First-principles data

r2SCAN+D3(BJ)-ATM gives cubic Ti₆PdPt [No. 200] a volume of 16 A^3/atom.
BEEF-vdW predicts that monoclinic InSbSeTe₂ [No. 12] (+3% uniaxial strain along [010]) has a volume of 33 A^3/atom.
PBEsol gives tetragonal CuIn₂AsTe₂ [No. 119] a volume of 29 A^3/atom.
PET-MAD-S 1.6+D3(BJ) (machine-learned potential) predicts that RbKO2 [C2/c] (+1.5% uniaxial strain along [001]) has a volume of 20 A^3/atom.
LDA gives antiperovskite Cr₃GaN [No. 221] a volume of 11 A^3/atom.
PBEsol predicts that orthorhombic KInS [No. 62] has a volume of 27 A^3/atom.
rSCAN gives cubic Zr₆InSi [No. 200] a volume of 21 A^3/atom.
r2SCAN+rVV10 gives rhombohedral IrPtNiSi₃ [No. 160] a volume of 15 A^3/atom.
r2SCAN gives orthorhombic Al₃PSb₂ [No. 44] a volume of 26 A^3/atom.
PET-OMAD-S (machine-learned potential) gives monoclinic InGa₂Al₃As₄Sb₂ [No. 8] (+1.5% uniaxial strain along [100]) a volume of 26 A^3/atom.
PBEsol gives tetragonal AgAl₃As₂Se₂ [No. 115] a volume of 23 A^3/atom.
r2SCAN gives cubic Si₄GeC₃ [No. 215] a volume of 13 A^3/atom.